Relaxed structures from a DFT study of interstitial Mo at the 90° Shockley partial in Si (Fd-3m)

They can include metastable forms and reference structures, such as a clean host or a free molecule. Learned potentials proposed many of the starting structures, and made any amorphous part.

The defect in the dipole's cell (MoSi576, charge -1, net moment 1 μB), relaxed in r2SCAN:
577
Lattice="18.8433 -18.9121 -0.0004 21.0148 18.9121 -0.0003 0 0 15.3992" pbc="T T T"
Si 16.453 -12.99 0.035
Si 23.08 -12.997 0.041
Si 18.668 -12.206 0.032
Si 25.254 -12.164 0.036
Si 11.937 -9.828 0.022
Si 7.473 -6.654 0.043
Si 9.702 -5.786 0.04
Si 31.702 -2.778 0.034
Si 26.05 -0.436 0.049
Si 30.801 3.452 0.013
Si 30.755 5.844 0.024
Si 32.975 6.695 0.032
Si 26.258 9.055 -0.001
Si 28.494 9.86 0.024
Si 15.149 12.18 0.014
Si 21.748 12.208 0.026
Si 17.327 13.004 0.022
Si 23.964 12.994 0.037
Si 21.005 -16.156 0.088
Si 16.554 -15.35 0.07
Si 9.693 -3.371 0.062
Si 5.061 -2.751 0.097
Si 31.358 -0.416 0.125
Si 35.357 2.764 0.076
Si 8.649 2.893 0.125
Si 4.339 3.563 0.094
Si 17.226 15.357 0.063
Si 23.864 15.354 0.076
Si 19.405 16.16 0.075
Si 4.734 -0.396 0.247
Si 37.932 -0.394 0.158
Si 2.476 0.398 0.173
Si 35.67 0.403 0.194
Si 9.094 0.615 0.527
Si 28.029 -0.671 1.438
Si 11.364 0.624 1.427
Si 15.752 -0.399 1.696
Si 24.609 0.39 1.744
Si 26.332 -3.672 1.831
Si 13.145 -3.474 1.824
Si 19.88 -3.55 1.842
Si 28.513 -2.927 1.807
Si 15.443 -2.743 1.824
Si 22.109 -2.745 1.838
Si 22.371 -0.393 1.8
Si 18.012 0.392 1.766
Si 18.294 2.741 1.822
Si 24.978 2.725 1.844
Si 11.781 2.907 1.783
Si 20.529 3.546 1.839
Si 27.287 3.451 1.817
Si 13.997 3.592 1.804
Si 14.055 5.932 1.841
Si 21.925 -9.866 1.92
Si 15.287 -9.839 1.923
Si 28.513 -9.801 1.867
Si 17.517 -9.059 1.915
Si 24.118 -9.07 1.913
Si 10.81 -9.022 1.949
Si 30.718 -6.787 1.854
Si 17.545 -6.697 1.878
Si 24.114 -6.736 1.882
Si 26.311 -5.988 1.864
Si 13.078 -5.854 1.876
Si 19.775 -5.908 1.875
Si 32.879 -5.934 1.921
Si 27.349 5.841 1.876
Si 20.636 5.905 1.871
Si 29.6 6.63 1.942
Si 16.261 6.703 1.863
Si 22.868 6.698 1.883
Si 9.685 6.795 1.861
Si 16.275 9.049 1.895
Si 29.608 9.033 1.949
Si 22.898 9.061 1.914
Si 11.896 9.808 1.862
Si 25.129 9.846 1.926
Si 18.473 9.853 1.908
Si 18.43 12.208 1.941
Si 17.689 -16.148 2.002
Si 19.886 -15.358 2.005
Si 13.09 -13.009 1.965
Si 19.777 -13.005 1.963
Si 15.316 -12.209 1.955
Si 21.973 -12.215 1.96
Si 10.822 -6.619 1.954
Si 6.315 -5.887 1.973
Si 32.797 -3.585 1.952
Si 6.242 -3.515 2.01
Si 34.95 -2.751 1.985
Si 8.463 -2.65 2.023
Si 31.947 2.691 1.987
Si 5.438 2.764 2.029
Si 34.177 3.532 1.991
Si 7.569 3.655 2.038
Si 7.506 5.986 1.968
Si 25.103 12.216 1.958
Si 20.63 12.999 1.954
Si 20.522 15.356 1.992
Si 22.722 16.146 2.007
Si 1.403 -0.405 2.089
Si 34.511 -0.413 2.097
Si 39.008 0.405 2.074
Si 32.176 0.326 2.198
Si 5.804 0.417 2.196
Si 8.086 -0.312 2.386
Si 12.383 -0.307 3.423
Si 27.776 0.341 3.536
Si 14.679 0.401 3.6
Si 29.602 -3.735 3.728
Si 12.023 -2.648 3.741
Si 19.068 -0.403 3.71
Si 25.546 -0.393 3.726
Si 21.312 0.409 3.731
Si 15.006 2.745 3.722
Si 10.779 3.755 3.735
Si 18.625 -9.851 3.846
Si 25.215 -9.836 3.842
Si 14.159 -9.052 3.843
Si 20.838 -9.06 3.84
Si 27.413 -9.062 3.799
Si 14.188 -6.671 3.806
Si 20.857 -6.703 3.807
Si 27.402 -6.745 3.787
Si 29.615 -6.044 3.759
Si 16.439 -5.906 3.798
Si 23.066 -5.904 3.802
Si 16.54 -3.544 3.758
Si 23.154 -3.549 3.775
Si 18.797 -2.755 3.764
Si 25.363 -2.758 3.75
Si 28.351 2.652 3.764
Si 21.614 2.756 3.763
Si 17.229 3.535 3.751
Si 23.877 3.545 3.766
Si 17.328 5.893 3.784
Si 23.976 5.906 3.803
Si 10.781 6.06 3.774
Si 13 6.739 3.772
Si 19.544 6.695 3.799
Si 26.231 6.667 3.805
Si 26.256 9.049 3.843
Si 12.995 9.06 3.787
Si 19.57 9.055 3.829
Si 21.785 9.847 3.843
Si 15.186 9.852 3.815
Si 15.142 12.194 3.841
Si 21.005 -16.158 3.937
Si 16.546 -15.354 3.918
Si 16.449 -12.994 3.885
Si 23.079 -13 3.891
Si 18.664 -12.21 3.882
Si 25.252 -12.168 3.887
Si 11.921 -9.852 3.873
Si 7.471 -6.657 3.892
Si 9.701 -5.787 3.891
Si 9.694 -3.372 3.912
Si 31.732 -2.867 3.916
Si 5.062 -2.752 3.946
Si 35.347 2.758 3.921
Si 30.701 3.374 3.888
Si 4.338 3.56 3.943
Si 30.705 5.792 3.882
Si 32.938 6.661 3.885
Si 28.491 9.857 3.873
Si 21.748 12.208 3.875
Si 17.324 13.006 3.866
Si 23.964 12.993 3.888
Si 17.215 15.359 3.904
Si 23.865 15.353 3.925
Si 19.397 16.159 3.917
Si 37.9 -0.398 3.979
Si 2.476 0.396 4.02
Si 35.621 0.393 4.004
Si 8.652 2.892 3.974
Si 4.735 -0.396 4.096
Si 31.236 -0.59 4.245
Si 9.099 0.614 4.377
Si 28.996 -0.629 5.229
Si 11.369 0.624 5.279
Si 28.609 -2.905 5.639
Si 15.748 -0.4 5.557
Si 18.007 0.393 5.633
Si 11.782 2.907 5.634
Si 28.514 -9.805 5.72
Si 30.715 -6.779 5.695
Si 17.542 -6.698 5.73
Si 24.143 -6.703 5.728
Si 13.077 -5.856 5.727
Si 19.77 -5.908 5.728
Si 26.347 -5.931 5.705
Si 19.873 -3.55 5.698
Si 26.396 -3.593 5.672
Si 13.144 -3.476 5.675
Si 15.442 -2.744 5.678
Si 22.101 -2.744 5.699
Si 22.341 -0.392 5.675
Si 24.565 0.415 5.669
Si 18.294 2.742 5.676
Si 24.953 2.752 5.701
Si 20.531 3.546 5.694
Si 27.253 3.493 5.698
Si 13.999 3.59 5.655
Si 14.057 5.929 5.691
Si 20.637 5.905 5.723
Si 27.33 5.867 5.738
Si 16.261 6.706 5.71
Si 22.87 6.695 5.734
Si 9.686 6.792 5.712
Si 16.274 9.054 5.737
Si 11.894 9.813 5.708
Si 17.688 -16.147 5.847
Si 13.084 -13.017 5.812
Si 19.781 -13 5.812
Si 15.311 -12.212 5.803
Si 21.978 -12.206 5.809
Si 21.936 -9.852 5.769
Si 15.284 -9.843 5.772
Si 17.514 -9.061 5.766
Si 10.808 -9.025 5.799
Si 24.131 -9.046 5.762
Si 10.821 -6.622 5.804
Si 32.896 -5.975 5.781
Si 6.314 -5.889 5.822
Si 32.829 -3.643 5.825
Si 34.964 -2.76 5.839
Si 31.946 2.664 5.835
Si 34.17 3.524 5.836
Si 7.507 5.985 5.817
Si 29.588 6.63 5.798
Si 29.605 9.034 5.8
Si 22.899 9.058 5.765
Si 25.131 9.837 5.776
Si 18.474 9.852 5.756
Si 18.429 12.208 5.786
Si 25.104 12.21 5.807
Si 20.628 13 5.801
Si 20.52 15.357 5.836
Si 19.887 -15.356 5.852
Si 6.242 -3.517 5.858
Si 8.463 -2.651 5.872
Si 1.39 -0.407 5.928
Si 38.987 0.401 5.903
Si 5.44 2.763 5.878
Si 7.57 3.654 5.886
Si 22.72 16.146 5.853
Si 34.59 -0.412 5.97
Si 5.809 0.417 6.042
Si 32.305 0.316 6.098
Si 8.088 -0.313 6.233
Si 28.032 0.316 7.244
Si 12.385 -0.306 7.278
Si 25.744 -0.396 7.5
Si 14.681 0.402 7.46
Si 27.414 -9.05 7.646
Si 27.408 -6.729 7.633
Si 29.626 -6.048 7.616
Si 23.084 -5.891 7.649
Si 29.626 -3.741 7.585
Si 16.541 -3.544 7.611
Si 23.184 -3.535 7.619
Si 18.797 -2.754 7.621
Si 25.404 -2.739 7.597
Si 12.023 -2.647 7.592
Si 19.074 -0.403 7.578
Si 21.319 0.408 7.612
Si 15.007 2.747 7.575
Si 28.395 2.651 7.596
Si 21.61 2.757 7.624
Si 17.229 3.538 7.604
Si 23.868 3.551 7.633
Si 10.777 3.753 7.585
Si 17.327 5.897 7.635
Si 10.781 6.057 7.624
Si 12.999 6.737 7.618
Si 12.997 9.057 7.631
Si 16.453 -12.991 7.732
Si 23.082 -12.997 7.739
Si 18.668 -12.205 7.73
Si 25.254 -12.164 7.735
Si 11.924 -9.849 7.722
Si 18.63 -9.846 7.694
Si 25.219 -9.83 7.69
Si 20.844 -9.053 7.689
Si 14.161 -9.049 7.693
Si 7.471 -6.656 7.743
Si 14.188 -6.67 7.657
Si 20.87 -6.695 7.655
Si 16.44 -5.905 7.65
Si 9.7 -5.787 7.74
Si 30.724 3.382 7.736
Si 30.716 5.797 7.728
Si 23.972 5.911 7.663
Si 19.545 6.694 7.652
Si 26.227 6.67 7.675
Si 32.945 6.666 7.733
Si 19.569 9.053 7.679
Si 26.255 9.05 7.704
Si 15.193 9.835 7.669
Si 21.785 9.845 7.693
Si 28.491 9.858 7.725
Si 15.157 12.169 7.7
Si 21.747 12.206 7.723
Si 17.331 13 7.717
Si 23.964 12.99 7.736
Si 21.008 -16.156 7.782
Si 16.552 -15.351 7.764
Si 9.693 -3.372 7.762
Si 31.764 -2.893 7.771
Si 5.06 -2.753 7.793
Si 37.932 -0.396 7.841
Si 35.354 2.758 7.768
Si 8.65 2.892 7.824
Si 4.34 3.563 7.79
Si 17.23 15.353 7.755
Si 23.864 15.351 7.772
Si 19.408 16.158 7.768
Si 4.736 -0.397 7.937
Si 2.48 0.398 7.855
Si 35.671 0.399 7.874
Si 31.335 -0.607 8.101
Si 9.092 0.614 8.227
Si 29.098 -0.603 9.072
Si 11.361 0.624 9.128
Si 15.759 -0.4 9.416
Si 30.729 -6.796 9.543
Si 26.422 -3.569 9.529
Si 13.144 -3.475 9.525
Si 19.894 -3.544 9.544
Si 28.638 -2.876 9.491
Si 15.442 -2.743 9.529
Si 22.13 -2.738 9.544
Si 22.457 -0.394 9.509
Si 18.024 0.392 9.5
Si 24.733 0.408 9.482
Si 18.295 2.743 9.53
Si 24.989 2.75 9.544
Si 11.781 2.906 9.485
Si 13.996 3.595 9.506
Si 14.053 5.936 9.543
Si 15.29 -9.838 9.621
Si 21.942 -9.846 9.618
Si 28.514 -9.801 9.566
Si 17.52 -9.056 9.614
Si 10.81 -9.022 9.648
Si 24.138 -9.038 9.61
Si 17.551 -6.694 9.578
Si 24.155 -6.694 9.576
Si 32.909 -5.989 9.633
Si 13.077 -5.854 9.577
Si 19.782 -5.902 9.576
Si 26.358 -5.913 9.556
Si 20.531 3.544 9.554
Si 27.285 3.455 9.552
Si 27.351 5.842 9.591
Si 20.637 5.904 9.578
Si 29.599 6.632 9.646
Si 16.26 6.705 9.564
Si 22.869 6.697 9.592
Si 9.684 6.795 9.56
Si 29.607 9.034 9.648
Si 16.275 9.05 9.595
Si 22.897 9.06 9.618
Si 11.899 9.802 9.556
Si 25.13 9.84 9.632
Si 18.474 9.85 9.607
Si 18.433 12.204 9.638
Si 17.701 -16.142 9.693
Si 19.896 -15.35 9.699
Si 13.093 -13.012 9.66
Si 19.787 -12.995 9.659
Si 15.319 -12.208 9.651
Si 21.984 -12.2 9.657
Si 10.822 -6.619 9.653
Si 6.312 -5.887 9.672
Si 32.855 -3.659 9.678
Si 6.239 -3.515 9.708
Si 34.983 -2.763 9.691
Si 8.461 -2.65 9.722
Si 39.037 0.411 9.745
Si 31.964 2.664 9.684
Si 5.437 2.764 9.727
Si 34.185 3.528 9.682
Si 7.567 3.655 9.736
Si 7.506 5.986 9.666
Si 25.102 12.212 9.66
Si 20.632 12.997 9.652
Si 20.526 15.353 9.688
Si 22.725 16.146 9.702
Si 1.421 -0.404 9.773
Si 34.628 -0.412 9.829
Si 5.798 0.416 9.893
Si 32.347 0.321 9.958
Si 8.081 -0.313 10.084
Si 12.376 -0.306 11.124
Si 28.122 0.274 11.119
Si 14.668 0.404 11.302
Si 29.651 -3.759 11.419
Si 12.02 -2.647 11.44
Si 19.135 -0.406 11.427
Si 25.842 -0.419 11.383
Si 15.004 2.748 11.424
Si 10.776 3.755 11.434
Si 18.636 -9.841 11.543
Si 25.22 -9.828 11.539
Si 20.849 -9.05 11.538
Si 14.167 -9.043 11.541
Si 27.415 -9.048 11.494
Si 14.194 -6.665 11.504
Si 20.876 -6.693 11.504
Si 27.414 -6.726 11.48
Si 29.638 -6.06 11.458
Si 16.446 -5.901 11.497
Si 23.09 -5.891 11.499
Si 16.549 -3.54 11.458
Si 23.196 -3.536 11.469
Si 18.809 -2.752 11.464
Si 25.417 -2.742 11.468
Si 21.418 0.4 11.456
Si 28.454 2.658 11.462
Si 21.638 2.753 11.472
Si 17.227 3.54 11.454
Si 23.897 3.535 11.475
Si 17.326 5.897 11.487
Si 23.984 5.899 11.511
Si 10.779 6.061 11.473
Si 12.997 6.744 11.473
Si 19.542 6.698 11.502
Si 26.237 6.655 11.521
Si 12.993 9.066 11.491
Si 19.568 9.057 11.531
Si 15.191 9.84 11.526
Si 21.784 9.849 11.545
Si 21.005 -16.155 11.636
Si 16.57 -15.342 11.611
Si 16.463 -12.983 11.58
Si 23.081 -12.996 11.59
Si 18.676 -12.2 11.579
Si 25.254 -12.162 11.585
Si 11.93 -9.84 11.57
Si 7.47 -6.654 11.592
Si 9.7 -5.786 11.589
Si 9.691 -3.371 11.611
Si 31.786 -2.899 11.612
Si 5.06 -2.751 11.646
Si 35.379 2.769 11.61
Si 30.76 3.401 11.59
Si 4.339 3.563 11.642
Si 30.731 5.81 11.575
Si 32.958 6.677 11.58
Si 26.261 9.043 11.552
Si 28.493 9.861 11.572
Si 15.155 12.175 11.564
Si 21.747 12.209 11.576
Si 17.335 12.995 11.568
Si 23.963 12.995 11.588
Si 17.236 15.345 11.609
Si 23.863 15.355 11.625
Si 19.414 16.156 11.618
Si 37.988 -0.392 11.672
Si 2.473 0.398 11.719
Si 35.759 0.418 11.689
Si 8.649 2.893 11.674
Si 4.732 -0.395 11.795
Si 31.38 -0.607 11.938
Si 9.09 0.614 12.076
Si 29.159 -0.74 12.901
Si 11.359 0.624 12.977
Si 15.753 -0.399 13.245
Si 28.634 -2.957 13.33
Si 18.016 0.394 13.316
Si 11.778 2.907 13.333
Si 28.514 -9.798 13.416
Si 30.717 -6.769 13.413
Si 17.551 -6.693 13.426
Si 24.152 -6.701 13.428
Si 13.08 -5.852 13.424
Si 19.781 -5.908 13.424
Si 26.356 -5.928 13.407
Si 19.885 -3.552 13.392
Si 26.409 -3.593 13.391
Si 13.146 -3.473 13.372
Si 22.125 -2.767 13.397
Si 15.444 -2.742 13.373
Si 22.493 -0.431 13.4
Si 24.757 0.43 13.367
Mo 27.137 1.023 13.411
Si 18.301 2.742 13.373
Si 24.987 2.762 13.409
Si 20.539 3.547 13.392
Si 27.343 3.49 13.41
Si 13.994 3.594 13.355
Si 14.053 5.933 13.392
Si 20.639 5.906 13.421
Si 16.259 6.705 13.415
Si 22.872 6.694 13.435
Si 9.685 6.797 13.409
Si 16.274 9.051 13.448
Si 11.894 9.822 13.416
Si 13.11 -12.991 13.508
Si 19.783 -12.997 13.512
Si 15.332 -12.196 13.5
Si 21.981 -12.204 13.509
Si 15.295 -9.83 13.47
Si 21.939 -9.85 13.468
Si 17.524 -9.053 13.463
Si 10.815 -9.017 13.497
Si 24.135 -9.044 13.461
Si 10.824 -6.616 13.502
Si 32.9 -5.966 13.494
Si 6.314 -5.887 13.522
Si 34.978 -2.768 13.536
Si 32.017 2.7 13.512
Si 34.22 3.556 13.528
Si 27.362 5.861 13.455
Si 7.507 5.988 13.516
Si 29.617 6.644 13.494
Si 29.611 9.045 13.495
Si 22.9 9.058 13.465
Si 25.131 9.841 13.476
Si 18.473 9.853 13.46
Si 18.431 12.207 13.494
Si 25.104 12.214 13.507
Si 20.63 13.001 13.505
Si 20.524 15.358 13.543
Si 17.693 -16.144 13.55
Si 19.89 -15.353 13.554
Si 32.83 -3.632 13.552
Si 6.24 -3.515 13.559
Si 8.461 -2.65 13.572
Si 1.403 -0.403 13.64
Si 34.74 -0.406 13.618
Si 39.008 0.406 13.624
Si 5.438 2.765 13.578
Si 7.568 3.656 13.586
Si 22.723 16.149 13.557
Si 5.801 0.417 13.746
Si 32.533 0.378 13.687
Si 8.083 -0.313 13.935
Si 12.381 -0.306 14.971
Si 29.109 0.332 15.072
Si 14.676 0.403 15.145
Si 19.087 -0.408 15.244
Si 27.416 -9.051 15.344
Si 27.408 -6.73 15.336
Si 29.622 -6.025 15.335
Si 16.445 -5.902 15.346
Si 29.6 -3.711 15.314
Si 16.544 -3.541 15.305
Si 23.187 -3.548 15.323
Si 18.801 -2.755 15.31
Si 25.393 -2.73 15.304
Si 12.023 -2.646 15.289
Si 21.341 0.408 15.271
Si 15.006 2.747 15.27
Si 28.534 2.662 15.333
Si 21.627 2.757 15.315
Si 17.229 3.537 15.298
Si 23.887 3.542 15.335
Si 10.776 3.755 15.284
Si 17.328 5.895 15.334
Si 10.779 6.06 15.323
Si 12.998 6.74 15.321
Si 19.543 6.696 15.348
Si 12.994 9.061 15.337
Si 18.629 -9.847 15.394
Si 25.218 -9.83 15.39
Si 20.842 -9.057 15.389
Si 14.172 -9.037 15.391
Si 14.194 -6.661 15.355
Si 20.868 -6.699 15.354
Si 23.081 -5.901 15.35
Si 23.979 5.905 15.357
Si 26.229 6.674 15.372
Si 19.569 9.055 15.38
Si 15.189 9.843 15.376
Si 21.785 9.847 15.392
